Calculated properties

At the r2SCAN level, AgCuNiSn in Ama2, No. 40 shows a mean density of states in a window of roughly ±0.2 eV centred on E_F of 0.380 states/eV per atom.

At the LDA level, the HfCuGeSi(101) surface in P4/nmm, No. 129 (10.3 Å thick film) shows a mean density of states in a window of roughly ±0.2 eV centred on E_F of 0.482 states/eV per atom.

According to r2SCAN, the (10-10) surface of Ti3Ni3Ge2Si in P-62m (5.3 Å film) has a mean density of states in a window of roughly ±0.2 eV centred on E_F of 1.150 states/eV per atom.

At the PBEsol level, a thin (001)-oriented layer of SrIrIn2 (thickness of about 8 Å, with substitution of the outermost In by Al) shows a mean density of states in a window of roughly ±0.2 eV centred on E_F of 0.515 states/eV per atom.

At the HSE06 level, a thin (110)-oriented layer of SrCaAg2 (thickness of about 11 Å, with substitution of the outermost Ca by Y) (remark: doubtful) shows a mean density of states in a window of roughly ±0.2 eV centred on E_F of 0.641 states/eV per atom.

At the SCAN+rVV10 level, the MgY2Cu2(100) surface in P4/mbm, No. 127 (7.6 Å thick film) (remark: doubtful) shows a mean density of states in a window of roughly ±0.2 eV centred on E_F of 0.735 states/eV per atom.

According to HISS, Au4In2SnSb in I4/mmm, No. 139 (remark: doubtful) has a mean density of states in a window of roughly ±0.2 eV centred on E_F of 0.269 states/eV per atom.

At the r2SCAN level, the Bi3Te2Se2(110) surface in C2/m, No. 12 (4.2 Å thick film) shows a mean density of states in a window of roughly ±0.2 eV centred on E_F of 0.606 states/eV per atom.

According to r2SCAN, the Mg2RhSi(10-10) surface in P63/mmc, No. 194 (10.8 Å thick film) (remark: doubtful) has a mean density of states in a window of roughly ±0.2 eV centred on E_F of 0.376 states/eV per atom.

According to BLYP, HfTiMoPd in P4mm, No. 99 has a mean density of states in a window of roughly ±0.2 eV centred on E_F of 0.659 states/eV per atom and a Fermi velocity averaged over the Fermi surface of 3.484 10⁵ m/s.

According to HSE06, Y3PtAl3Si2 in P-62m, No. 189 has a mean density of states in a window of roughly ±0.2 eV centred on E_F of 0.322 states/eV per atom.

At the r2SCAN level, Ta2NbWC2 in P3m1 shows a mean density of states in a window of roughly ±0.2 eV centred on E_F of 0.310 states/eV per atom.

At the r²SCAN+SOC level, the Au2Ag3(001) surface in C2/m, No. 12 (13.6 Å thick film) shows a mean density of states in a window of roughly ±0.2 eV centred on E_F of 0.259 states/eV per atom.

According to LDA, the (101) surface of CoGe2 in I4/mcm (5.6 Å film) has a mean density of states in a window of roughly ±0.2 eV centred on E_F of 0.584 states/eV per atom.

According to PBEsol, the TiNb3C3(11-20) surface in R3m, No. 160 (7.7 Å thick film) has a mean density of states in a window of roughly ±0.2 eV centred on E_F of 0.694 states/eV per atom.

According to PBEsol, the (001) surface of Rh4InSn6 in I-42m (14.5 Å film) (remark: doubtful) has a mean density of states in a window of roughly ±0.2 eV centred on E_F of 0.379 states/eV per atom.

According to optB88-vdW, the (100) surface of YRu2GeSi in I4mm (6.2 Å film) has a mean density of states in a window of roughly ±0.2 eV centred on E_F of 0.691 states/eV per atom.

According to r²SCAN+rVV10, the VW3Cr4(110) surface in P4/mmm, No. 123 (4.2 Å thick film) has a mean density of states in a window of roughly ±0.2 eV centred on E_F of 1.362 states/eV per atom.

At the HSE06 level, the BaZrIr(100) surface in P4/nmm, No. 129 (7.0 Å thick film) shows a mean density of states in a window of roughly ±0.2 eV centred on E_F of 1.054 states/eV per atom.

At the PBEsol level, the YGaGe(11-20) surface in P3m1, No. 156 (10.3 Å thick film) (remark: doubtful) shows a mean density of states in a window of roughly ±0.2 eV centred on E_F of 0.393 states/eV per atom.

According to PBEsol, the (100) surface of YRuO3 in Pnma (8.7 Å film) has a mean density of states in a window of roughly ±0.2 eV centred on E_F of 0.569 states/eV per atom, a spin polarisation near the Fermi level of -7.16 % and a maximum atom-resolved spin moment of 0.194 μB.

At the r2SCAN level, the YPt2Si(100) surface in Pnma, No. 62 (10.9 Å thick film) shows a mean density of states in a window of roughly ±0.2 eV centred on E_F of 0.571 states/eV per atom.

At the r2SCAN level, the IrCo2(001) surface in C2/m, No. 12 (17.5 Å thick film) shows a mean density of states in a window of roughly ±0.2 eV centred on E_F of 0.849 states/eV per atom, a spin polarisation near the Fermi level of -46.53 % and a maximum atom-resolved spin moment of 2.008 μB.

According to LDA, the chromium phosphide(100) surface in I41md, No. 109 (7.5 Å thick film) has a mean density of states in a window of roughly ±0.2 eV centred on E_F of 0.835 states/eV per atom, a spin polarisation near the Fermi level of 14.68 % and a maximum atom-resolved spin moment of 2.867 μB.

According to PBEsol, the Ca2AgIn(110) surface in Fm-3m, No. 225 (7.9 Å thick film) has a mean density of states in a window of roughly ±0.2 eV centred on E_F of 0.799 states/eV per atom.

At the r2SCAN level, the CrNiP(001) surface in Pnma, No. 62 (10.0 Å thick film) (remark: not the ground state) shows a mean density of states in a window of roughly ±0.2 eV centred on E_F of 0.362 states/eV per atom, a spin polarisation near the Fermi level of 49.56 % and a maximum atom-resolved spin moment of 3.511 μB.

At the HSE06 level, the IrNi2(001) surface in I4/mmm, No. 139 (15.4 Å thick film) shows a mean density of states in a window of roughly ±0.2 eV centred on E_F of 1.005 states/eV per atom.

According to r²SCAN+SOC, the CuSn2(111) surface in Fm-3m, No. 225 (14.8 Å thick film) (remark: doubtful) has a mean density of states in a window of roughly ±0.2 eV centred on E_F of 0.446 states/eV per atom.

At the PBEsol level, the (100) surface of CoNi2Al4 in C2/m (8.7 Å film) shows a mean density of states in a window of roughly ±0.2 eV centred on E_F of 0.383 states/eV per atom.

According to PBEsol, the Cu11Al(10-10) surface in P-62m, No. 189 (3.8 Å thick film) has a mean density of states in a window of roughly ±0.2 eV centred on E_F of 0.364 states/eV per atom.

According to PBEsol, the MgIrAgIn(110) surface in F-43m, No. 216 (6.8 Å thick film) (remark: doubtful) has a mean density of states in a window of roughly ±0.2 eV centred on E_F of 0.485 states/eV per atom.

According to TM, Pt3Ga in I4/mcm, No. 140 has a mean density of states in a window of roughly ±0.2 eV centred on E_F of 0.538 states/eV per atom.